Computed values

1. Cs2MgPb (No. 63): GGA-PBEsol GH 4.97 GPa, Hill-averaged Young's modulus 12.93 GPa, Poisson's ratio (Voigt–Reuss–Hill average) 0.300, polycrystalline longitudinal elastic wave velocity vl 1.983 km/s, shear sound speed (polycrystalline) 1.059 km/s, elastic Debye temperature θD 97.90 K
2. TaNb3Pt2Si4 (No. 8): PET-OMat-S (machine-learned potential) GH 75.35 GPa, Hill-averaged Young's modulus 201.2 GPa, Poisson's ratio (Voigt–Reuss–Hill average) 0.335, polycrystalline longitudinal elastic wave velocity vl 5.437 km/s, shear sound speed (polycrystalline) 2.709 km/s, elastic Debye temperature θD 362.5 K
3. MnRuSi2 (No. 4): MACE-MPA-0 (machine-learned potential) GH 122.3 GPa, Hill-averaged Young's modulus 302.0 GPa, Poisson's ratio (Voigt–Reuss–Hill average) 0.234, polycrystalline longitudinal elastic wave velocity vl 7.076 km/s, shear sound speed (polycrystalline) 4.169 km/s, elastic Debye temperature θD 592.5 K
4. RuSn2 (No. 140): PET-MAD-S 1.6 (machine-learned potential) GH 52.28 GPa, Hill-averaged Young's modulus 135.6 GPa, elastic stiffness coefficient c11 202.2 GPa, elastic stiffness coefficient c12 68.93 GPa, elastic stiffness coefficient c13 78.26 GPa, elastic stiffness coefficient c33 152.7 GPa
5. CO2 (carbon dioxide) (No. 136), at 4 GPa: LDA GH 14.01 GPa, Hill-averaged Young's modulus 37.49 GPa, elastic stiffness coefficient c11 43.70 GPa, elastic stiffness coefficient c12 36.01 GPa, elastic stiffness coefficient c13 33.30 GPa; vs measured: CO2 (solid, Pa-3) at ambient pressure: Young's modulus = 13.12 GPa (80 K)
6. TePCl (No. 156), on the lattice of TeAsCl: r2SCAN+D3(BJ) GH 16.65 GPa, Hill-averaged Young's modulus 39.21 GPa, elastic stiffness coefficient c11 74.42 GPa, elastic stiffness coefficient c12 11.45 GPa, elastic stiffness coefficient c13 6.98 GPa
7. TiVO4 (No. 12): CHGNet 0.3.0 (machine-learned potential) GH 37.34 GPa, Hill-averaged Young's modulus 102.6 GPa, Poisson's ratio (Voigt–Reuss–Hill average) 0.373, polycrystalline longitudinal elastic wave velocity vl 7.062 km/s, shear sound speed (polycrystalline) 3.174 km/s, elastic Debye temperature θD 463.6 K
8. Mn2CoGa3 (No. 123): PET-OMat-S (machine-learned potential) GH 66.06 GPa, Hill-averaged Young's modulus 167.0 GPa, elastic stiffness coefficient c11 229.4 GPa, elastic stiffness coefficient c12 52.08 GPa, elastic stiffness coefficient c13 87.60 GPa, elastic stiffness coefficient c33 155.6 GPa
9. Hg3ZnSe2Te2 (No. 160): Stillinger-Weber (force field) GH 17.26 GPa, Hill-averaged Young's modulus 46.29 GPa, elastic stiffness coefficient c11 73.88 GPa, elastic stiffness coefficient c12 37.30 GPa, elastic stiffness coefficient c13 34.62 GPa, elastic stiffness coefficient c33 75.60 GPa
10. ZrPtSSe3 (Pm): BEEF-vdW GH 12.38 GPa, Hill-averaged Young's modulus 30.83 GPa, Poisson's ratio (Voigt–Reuss–Hill average) 0.245
11. BaSrHgPb (No. 216): PET-OMAD-S (machine-learned potential) GH 17.77 GPa, Hill-averaged Young's modulus 44.10 GPa, elastic stiffness coefficient c11 51.19 GPa, elastic stiffness coefficient c12 16.93 GPa, elastic stiffness coefficient c44 18.21 GPa, Poisson's ratio (Voigt–Reuss–Hill average) 0.241
12. MgTl2Se4 (No. 111): PET-OMat-S (machine-learned potential) GH 12.44 GPa, Hill-averaged Young's modulus 31.79 GPa, elastic stiffness coefficient c11 34.55 GPa, elastic stiffness coefficient c12 20.84 GPa, elastic stiffness coefficient c13 18.76 GPa, elastic stiffness coefficient c33 29.89 GPa
13. In3AlO (No. 221): MACE-MPA-0 (machine-learned potential) GH 5.83 GPa, Hill-averaged Young's modulus 16.49 GPa, elastic stiffness coefficient c11 59.08 GPa, elastic stiffness coefficient c12 18.84 GPa, elastic stiffness coefficient c44 1.66 GPa, Poisson's ratio (Voigt–Reuss–Hill average) 0.415
14. Cd2Hg2ZnSe5 (No. 119): Stillinger-Weber (force field) GH 24.94 GPa, Hill-averaged Young's modulus 65.01 GPa, elastic stiffness coefficient c11 94.31 GPa, elastic stiffness coefficient c12 31.35 GPa, elastic stiffness coefficient c13 41.00 GPa, elastic stiffness coefficient c33 80.41 GPa
15. Mn5Co6In (No. 65): SevenNet-l3i5 (machine-learned potential) GH 75.07 GPa, Hill-averaged Young's modulus 185.6 GPa, Poisson's ratio (Voigt–Reuss–Hill average) 0.236, polycrystalline longitudinal elastic wave velocity vl 5.151 km/s, shear sound speed (polycrystalline) 3.026 km/s, elastic Debye temperature θD 429.8 K
16. SrCaInN (No. 63): SevenNet-l3i5 (machine-learned potential) GH 21.35 GPa, Hill-averaged Young's modulus 53.94 GPa, Poisson's ratio (Voigt–Reuss–Hill average) 0.264, polycrystalline longitudinal elastic wave velocity vl 3.888 km/s, shear sound speed (polycrystalline) 2.204 km/s, elastic Debye temperature θD 252.1 K
17. SrSnV2O8 (No. 164): PET-MAD-S 1.6+D3(BJ) (machine-learned potential) GH 22.56 GPa, Hill-averaged Young's modulus 61.59 GPa, Poisson's ratio (Voigt–Reuss–Hill average) 0.365, polycrystalline longitudinal elastic wave velocity vl 5.186 km/s, shear sound speed (polycrystalline) 2.389 km/s, elastic Debye temperature θD 323.0 K
18. Fe2Co (No. 139): MEAM (force field) GH 85.35 GPa, Hill-averaged Young's modulus 224.4 GPa, Poisson's ratio (Voigt–Reuss–Hill average) 0.314, polycrystalline longitudinal elastic wave velocity vl 6.235 km/s, shear sound speed (polycrystalline) 3.244 km/s, elastic Debye temperature θD 476.8 K
19. LiIn3Sb2Te2 (No. 115): GGA-PBEsol GH 14.51 GPa, Hill-averaged Young's modulus 37.91 GPa, elastic stiffness coefficient c11 63.38 GPa, elastic stiffness coefficient c12 16.04 GPa, elastic stiffness coefficient c13 24.84 GPa
20. Sc6AsP4Bi (No. 12): MACE-MPA-0 (machine-learned potential) GH 54.10 GPa, Hill-averaged Young's modulus 134.4 GPa, Poisson's ratio (Voigt–Reuss–Hill average) 0.242, polycrystalline longitudinal elastic wave velocity vl 5.885 km/s, shear sound speed (polycrystalline) 3.433 km/s, elastic Debye temperature θD 414.7 K
21. AuCu2Al (No. 123): EAM (force field) GH 34.05 GPa, Hill-averaged Young's modulus 92.86 GPa, elastic stiffness coefficient c11 147.1 GPa, elastic stiffness coefficient c12 99.56 GPa, elastic stiffness coefficient c13 102.2 GPa, elastic stiffness coefficient c33 123.8 GPa
22. Cs3Na3Bi2 (No. 156): PET-OMAD-S (machine-learned potential) GH 5.49 GPa, Hill-averaged Young's modulus 13.64 GPa, elastic stiffness coefficient c11 23.46 GPa, elastic stiffness coefficient c12 8.21 GPa, elastic stiffness coefficient c13 6.05 GPa, elastic stiffness coefficient c33 7.30 GPa
23. Cu2SiTe3 (No. 44), at 2 GPa: PET-OMat-S (machine-learned potential) GH 22.70 GPa, Hill-averaged Young's modulus 60.65 GPa, Poisson's ratio (Voigt–Reuss–Hill average) 0.336, polycrystalline longitudinal elastic wave velocity vl 3.980 km/s, shear sound speed (polycrystalline) 1.979 km/s, elastic Debye temperature θD 224.1 K
24. Ba4CuAuSb2 (No. 123): GGA-PBEsol GH 18.16 GPa, Hill-averaged Young's modulus 46.41 GPa, elastic stiffness coefficient c11 58.04 GPa, elastic stiffness coefficient c12 25.81 GPa, elastic stiffness coefficient c13 20.72 GPa
25. K2IrBr5 (No. 123): MACE-MPA-0 (machine-learned potential) GH 4.52 GPa, Hill-averaged Young's modulus 11.92 GPa, elastic stiffness coefficient c11 23.79 GPa, elastic stiffness coefficient c12 -0.66 GPa, elastic stiffness coefficient c13 3.42 GPa, elastic stiffness coefficient c33 44.07 GPa
26. Cs2NiH5 (No. 123): HSE06 GH 13.58 GPa, Hill-averaged Young's modulus 33.12 GPa, elastic stiffness coefficient c11 44.38 GPa, elastic stiffness coefficient c12 1.93 GPa, elastic stiffness coefficient c13 9.73 GPa, elastic stiffness coefficient c33 47.02 GPa
27. Cs3NbO4 (No. 121): SevenNet-l3i5 (machine-learned potential) GH 7.10 GPa, Hill-averaged Young's modulus 19.69 GPa, elastic stiffness coefficient c11 37.86 GPa, elastic stiffness coefficient c12 25.16 GPa, elastic stiffness coefficient c13 23.26 GPa, elastic stiffness coefficient c33 42.83 GPa
28. KAgMnCl6 (No. 149): MACE-MPA-0 (machine-learned potential) GH 4.62 GPa, Hill-averaged Young's modulus 12.17 GPa, elastic stiffness coefficient c11 23.92 GPa, elastic stiffness coefficient c12 13.83 GPa, elastic stiffness coefficient c13 5.43 GPa, elastic stiffness coefficient c33 12.67 GPa
29. SrPtSn (P213): MACE-MPA-0 (machine-learned potential) GH 11.81 GPa, Hill-averaged Young's modulus 32.79 GPa, elastic stiffness coefficient c11 63.90 GPa, elastic stiffness coefficient c12 41.24 GPa, elastic stiffness coefficient c44 12.14 GPa, Poisson's ratio (Voigt–Reuss–Hill average) 0.388
30. Mg2Cd3S2Te3 (No. 160): MACE-MPA-0 (machine-learned potential) GH 13.21 GPa, Hill-averaged Young's modulus 35.60 GPa, elastic stiffness coefficient c11 61.27 GPa, elastic stiffness coefficient c12 29.09 GPa, elastic stiffness coefficient c13 25.76 GPa, elastic stiffness coefficient c33 66.07 GPa
31. LiInGeS4 (I-4): PET-OMAD-S+D3(BJ) (machine-learned potential) GH 14.74 GPa, Hill-averaged Young's modulus 38.47 GPa, elastic stiffness coefficient c11 47.72 GPa, elastic stiffness coefficient c12 16.32 GPa, elastic stiffness coefficient c13 32.25 GPa, elastic stiffness coefficient c33 45.86 GPa
32. Nb8Ni3Pd (C2/m): MACE-MPA-0 (machine-learned potential) GH 45.97 GPa, Hill-averaged Young's modulus 127.5 GPa, Poisson's ratio (Voigt–Reuss–Hill average) 0.386, polycrystalline longitudinal elastic wave velocity vl 5.296 km/s, shear sound speed (polycrystalline) 2.279 km/s, elastic Debye temperature θD 304.0 K